1. K3ErV2O8 in P-3m1: mBEEF (remark: doubtful: it includes the strain energy of another functional's geometry) formation energy -2.83 eV per atom
2. B5NPAs3 in Imm2: DFT (r2SCAN) formation energy -0.05 eV per atom
3. Co7Rh in Imm2: DFT-PBEsol formation energy 0.03 eV per atom
4. BaPtNiAl5 in Imm2: DFT (r2SCAN) formation energy -0.68 eV per atom
5. K4HF3 in Pm-3m: DFT-PBEsol formation energy -2.09 eV per atom
6. YSc2GaN4 in P1, P1-type order, 54% pairs of dissimilar atoms: hybrid DFT (HSE06) formation energy -1.47 eV per atom
7. Cd3Zn5S6Se2 in P3m1: DFT (r2SCAN) formation energy -0.85 eV per atom
8. Y4PdCu2Zn in R-3m: DFT-PBEsol formation energy -0.42 eV per atom
9. CrFe2AuN in P4/mmm: DFT-PBEsol formation energy -0.16 eV per atom
10. Zr4Ga2S in C2/m: DFT-PBEsol formation energy -0.93 eV per atom
11. Ti2Ni3Cu3 in R32: MACE-MPA-0 (machine-learned potential) formation energy -0.25 eV per atom
12. PbSnS2 in Amm2: rev-vdW-DF2 formation energy -0.61 eV per atom
13. Ag3BiGa2Se6 in I-4: r2SCAN+D3(BJ) (remark: doubtful: it includes the strain energy of another functional's geometry) formation energy -0.38 eV per atom
14. Mg2As2O7 in P-1: DFT (r2SCAN) formation energy -2.09 eV per atom
15. Ca6SiGe5 in C2: DFT-PBEsol formation energy -0.68 eV per atom
16. HfAgSiAs in P4/nmm: hybrid DFT (HSE06) (remark: doubtful: it includes the strain energy of another functional's geometry) formation energy -0.50 eV per atom
17. C24H14N2O2S2 in P2_1/c: DFT (LDA) formation energy -0.08 eV per atom
18. WCoFe6 in Fmmm: DFT-PBEsol (remark: doubtful) formation energy 0.08 eV per atom
19. Cs6BiSbS6 in R3m: DFT (LDA) formation energy -1.04 eV per atom
20. Sr2FeIr4Ge3 in P-4m2: PET-OMat-S (machine-learned potential) formation energy -0.48 eV per atom
21. CaPtPd2 in P4/mmm: LDA+SOC (remark: doubtful: it includes the strain energy of another functional's geometry) formation energy -0.50 eV per atom
22. CH2As4 in P1: RPA@r2SCAN formation energy 0.35 eV per atom
23. AgAlS2 in R3m: RPA@r2SCAN formation energy -0.96 eV per atom
24. ZrCo2Zn in Fm-3m: DFT (r2SCAN) formation energy -0.21 eV per atom
25. Pd2InTe in P-6m2: r2SCAN+D3(BJ)-ATM+SOC formation energy -0.46 eV per atom
26. TaRhPdZn in I-4m2: PET-OMat-S (machine-learned potential) formation energy -0.47 eV per atom
27. Fe2Ni9As in P4/mmm: DFT-PBEsol formation energy -0.12 eV per atom
28. Sc2MgGeO5 in P3m1: r2SCAN+rVV10 formation energy -2.85 eV per atom
29. Sn5Ge2Pb3 in R3m: DFT-PBEsol formation energy 0.19 eV per atom
30. KGa6 in Pm-3m: PET-OMAD-S (machine-learned potential) formation energy 0.05 eV per atom
31. RhIn2 in I4/mcm: DFT-PBEsol formation energy -0.35 eV per atom
32. Cs2TiF2Br4 in C2/m: PET-MAD-S 1.6 (machine-learned potential) formation energy -2.44 eV per atom